DFT results

amorphous InGaZnO4 of low density (5.24 g/cm³), O atom (bonded to 1 In, 1 Ga and 1 Zn; 2.96 Å from the defect) at an O vacancy holding one H (charge -1; as H on metal; the missing O was bonded to 1 In and 2 Zn; nearest metals Zn at 1.9 Å, In at 2.4 Å, Zn at 2.8 Å, Ga at 3.2 Å and Ga at 3.4 Å) by LAK on r2SCAN geometries (remark: such values missed their lab check; a learned potential made the glass; metals trap two of the electrons, and in HSE06 such forms are almost never as stable as charge +1) -> ¹⁷O quadrupolar coupling constant C_Q 4.02 MHz